First-principles data

MVS predicts that Sn<sub>2</sub>Ta<sub>2</sub>S<sub>7</sub>Se (space group P3m1, No. 156) has a N(E) within ~0.4 eV of E<sub>F</sub> of 0.285 states/eV per atom.

r2SCAN gives KSe8 (space group I-4m2) a N(E) within ~0.4 eV of E<sub>F</sub> of 0.417 states/eV per atom and a frequency of the highest optical mode at Γ in the computed cell of 338.9 cm^-1.

LDA gives Ni<sub>2</sub>ScSi<sub>2</sub> (space group Fmmm, No. 69) a N(E) within ~0.4 eV of E<sub>F</sub> of 0.637 states/eV per atom.

PBEsol gives TaNbTe2 (space group P-62m) a N(E) within ~0.4 eV of E<sub>F</sub> of 0.699 states/eV per atom, a Hill-averaged shear modulus G<sub>H</sub> of 68.00 GPa, an isotropic Young's modulus in the Voigt–Reuss–Hill (VRH) scheme of 175.1 GPa, a frequency of the highest optical mode at Γ in the computed cell of 237.2 cm^-1, an excess enthalpy over a mechanical mixture of P-6m2 NbTe and P-6m2 TaTe of -5.139 meV/atom and a Poisson's ratio (Hill) of 0.287.

r2SCAN predicts that Pd<sub>3</sub>LiCa<sub>8</sub> (space group P422, No. 89) has a N(E) within ~0.4 eV of E<sub>F</sub> of 0.634 states/eV per atom.

LDA gives PdMn (space group P4/mmm, No. 123) a N(E) within ~0.4 eV of E<sub>F</sub> of 0.669 states/eV per atom and a largest on-site spin moment of 3.395 Bohr magnetons. As measured, PdMn (CuAuI type, P4/mmm) has an ordered moment of 4.4 μB (for Mn, 298 K, neutron diffraction).

LDA (VWN) gives AlZnLa (space group Imm2, No. 44) a N(E) within ~0.4 eV of E<sub>F</sub> of 0.643 states/eV per atom.

LDA predicts that VRu<sub>4</sub>HfN<sub>6</sub> (space group P3m1, No. 156) has a N(E) within ~0.4 eV of E<sub>F</sub> of 0.533 states/eV per atom.

r2SCAN predicts that Pt<sub>2</sub>RuV (space group P4/mmm, No. 123) (remark: doubtful) has a N(E) within ~0.4 eV of E<sub>F</sub> of 0.784 states/eV per atom, a spin polarisation of the electronic states near the Fermi level of 33.98 % and a largest on-site spin moment of 1.164 Bohr magnetons.

HSE12s predicts that BiY<sub>2</sub>O<sub>2</sub> (space group I4/mmm, No. 139) has a N(E) within ~0.4 eV of E<sub>F</sub> of 0.105 states/eV per atom.

LDA predicts that Au<sub>4</sub>FeSc (space group P4/mmm, No. 123) has a N(E) within ~0.4 eV of E<sub>F</sub> of 0.679 states/eV per atom, a spin polarisation of the electronic states near the Fermi level of -44.36 % and a largest on-site spin moment of 3.004 Bohr magnetons.

HSE06 gives Al<sub>4</sub>Ga<sub>3</sub>InSr<sub>2</sub>Ba<sub>2</sub> (space group I4mm, No. 107) a N(E) within ~0.4 eV of E<sub>F</sub> of 0.237 states/eV per atom.

HSE06 gives TiPd3Si8 (space group Pm-3m) a N(E) within ~0.4 eV of E<sub>F</sub> of 0.267 states/eV per atom.

vdW-DF2 gives Al<sub>4</sub>Zn<sub>2</sub>La<sub>2</sub>SiGe (space group Amm2, No. 38) a N(E) within ~0.4 eV of E<sub>F</sub> of 0.504 states/eV per atom.

LDA gives BiYLa (space group P4/nmm, No. 129) a N(E) within ~0.4 eV of E<sub>F</sub> of 1.169 states/eV per atom.

OFR2 gives blue gold (In<sub>2</sub>Au) a N(E) within ~0.4 eV of E<sub>F</sub> of 0.332 states/eV per atom.